First-principles data

At the r²SCAN level, a slab model of the (101) surface of moly disilicide (approximately 12 Å thick) shows a density of states within about 0.2 eV of the Fermi level of 0.407 states/eV per atom.
According to BLYP, CuZrLa (space group Cmcm, orthorhombic) has a density of states within about 0.2 eV of the Fermi level of 1.015 states/eV per atom.